[DFT (r2SCAN)] In3GaAs2Sb2 (Pmm2), Te substituting for Sb, 1 in 8: substitution energy = 0.00 eV
[DFT (r2SCAN)] ordered Mg₀.₅Zn₀.₅S₀.₆₂₅Te₀.₃₇₅ (P3m1, #156), substitutional P impurity at the S site (site 3 of 5), substituted fraction x = 1/15: substitution energy = 2.12 eV
[hybrid DFT (HSE06)] FeNiAu2 (P4mm), Co substituting for Ni, 1 in 8 (remark: doubtful: it includes the strain energy of another functional's geometry): substitution energy = -0.23 eV
[hybrid DFT (HSE06)] Sr3Hf2O7 (Ccce), S substituting for O (site 2 of 3), 1 in 14 (remark: doubtful: it includes the strain energy of another functional's geometry): substitution energy = 2.31 eV
[r²SCAN+SOC] AgInSr (P31m, #157), substitutional Au impurity at the Ag site (next to 3 In and 6 Sr), substituted fraction x = 1/9 (remark: doubtful: it includes the strain energy of another functional's geometry): substitution energy = -0.99 eV
[PET-OMat-S (machine-learned potential)] Pt4Se7Te (P3m1), Cl substituting for Se (site 1 of 7), 1 in 21 (remark: doubtful: it includes the strain energy of another functional's geometry): substitution energy = 0.19 eV
[MS-PBEl] AsHRb₂Zn (P2₁/m, #11), substitutional Ga impurity at the Zn site, substituted fraction x = 1/6 (remark: doubtful: it includes the strain energy of another functional's geometry): substitution energy = 0.51 eV
[r²SCAN+D3(BJ)-ATM] CCdN₂ (R3̄m, #166), substitutional Al impurity at the C site, substituted fraction x = 1/16: substitution energy = 2.78 eV
[PET-OMat-S (machine-learned potential)] stibnite S₃Sb₂ (Pnma, #62), substitutional C impurity at the S site (2-fold site), substituted fraction x = 1/24 (remark: doubtful: it includes the strain energy of another functional's geometry): substitution energy = 4.55 eV
[hybrid DFT (HSE06)] Cu₂Mg₃Y₃Zn (P31m, #157), substitutional Ni impurity at the Cu site, substituted fraction x = 1/6 (remark: doubtful: it includes the strain energy of another functional's geometry): substitution energy = -0.31 eV
[DFT (r2SCAN)] AlNbO₅Sr (C2/c, #15), substitutional Ta impurity at the Nb site, substituted fraction x = 1/4: substitution energy = -0.83 eV
[hybrid DFT (HSE06)] In₁₂La₃Mg (P4/mmm, #123), substitutional Ba impurity at the La site (site 1 of 2), substituted fraction x = 1/6: substitution energy = 1.27 eV
[hybrid DFT (HSE06)] Sr2Rh5Ge4 (Fmmm), Sn substituting for Ge, 1 in 12: substitution energy = 0.06 eV
[r²SCAN+SOC] AuGa₂Mg₂ (C2/m, #12), substitutional Hg impurity at the Au site, substituted fraction x = 1/6 (remark: doubtful: it includes the strain energy of another functional's geometry): substitution energy = 0.98 eV
[DFT (r2SCAN)] mcbirneyite (Cu₃O₈V₂), substitutional W impurity at the vanadium site, substituted fraction x = 1/4: substitution energy = 0.71 eV
[MACE-MPA-0 (machine-learned potential)] ordered WS₀.₂₅Te₁.₇₅ (Cm, #8), substitutional Sb impurity at the Te site (site 2 of 7), substituted fraction x = 1/14 (remark: doubtful: it includes the strain energy of another functional's geometry): substitution energy = 0.93 eV